DFT results

[r2SCAN meta-GGA] Al₃Te₂ (R-3m): crystal density = 4.602 g/cm³, average nearest-neighbor distance ⟨d_NN⟩ = 2.878 angstrom, lattice constant a = 4.036 angstrom, c-axis length = 25.79 angstrom, mean Te-site bond distance (CN = 6) = 2.914 angstrom
[DFT (PBEsol)] Tm₂PdPtBi₂ (P-4m2): crystal density = 11.93 g/cm³, average nearest-neighbor distance ⟨d_NN⟩ = 2.868 angstrom, lattice constant a = 4.703 angstrom, c-axis length = 6.657 angstrom, mean Bi-site bond distance (CN = 4) = 2.881 angstrom
[r2SCAN meta-GGA] PbMn₂N₃ (Cmcm): crystal density = 7.212 g/cm³, average nearest-neighbor distance ⟨d_NN⟩ = 1.975 angstrom, lattice constant a = 7.232 angstrom, b = 9.637 angstrom, c-axis length = 4.745 angstrom, mean Pb-site bond distance (CN = 18) = 3.180 angstrom
[DFT (PBEsol)] ScGe₃ (P6₃/mmc): crystal density = 6.084 g/cm³, average nearest-neighbor distance ⟨d_NN⟩ = 2.794 angstrom, lattice constant a = 5.654 angstrom, c-axis length = 5.183 angstrom, mean Sc-site bond distance (CN = 12) = 2.951 angstrom
[rev-vdW-DF2] ZnBi₂Te (R3m): crystal density = 7.443 g/cm³, average nearest-neighbor distance ⟨d_NN⟩ = 2.797 angstrom, lattice constant a = 4.390 angstrom, c-axis length = 24.50 angstrom, average distance from the Bi site to the atoms in its nearest-neighbour shell = 3.005 angstrom
[DFT (PBEsol)] BaNaNiF₆ (C2): crystal density = 3.949 g/cm³, average nearest-neighbor distance ⟨d_NN⟩ = 1.986 angstrom, lattice constant a = 5.428 angstrom, b = 9.688 angstrom, c-axis length = 5.327 angstrom, β (conventional cell) = 90.70 °
[r2SCAN meta-GGA] Hf3Zr3Ta2N2 (Fmmm): crystal density = 11.17 g/cm³, average nearest-neighbor distance ⟨d_NN⟩ = 2.409 angstrom, lattice constant a = 8.815 angstrom, b = 8.940 angstrom, c-axis length = 9.048 angstrom, mean Hf-site bond distance (CN = 2) = 2.207 angstrom
[HSE06 hybrid DFT] Ba₄ZnO₅ (I4): crystal density = 6.010 g/cm³, average nearest-neighbor distance ⟨d_NN⟩ = 2.350 angstrom, lattice constant a = 8.118 angstrom, c-axis length = 5.825 angstrom, mean Ba-site bond distance (CN = 6) = 2.766 angstrom